Simulation summary

We ran GW (G0W0@PBE) on 2H-SnS₂ (P3̄m1) (biaxially strained by -2.4% in the (0001) plane, cell otherwise fixed) and found that its calculated band gap is 2.15 eV. Experiment gives unstrained SnS2 (2H, P-3m1) a band gap of 2.2 eV (indirect).